Compound  Symmetry  Functional  Mean distance from Fe to its 9 nearest neighbours [Å]
FeNi$_3$Ga$_{12}$  Amm2  DFT (PBEsol)  2.410
Ti$_8$FeCo$_3$In$_4$  P1  r2SCAN meta-GGA  2.534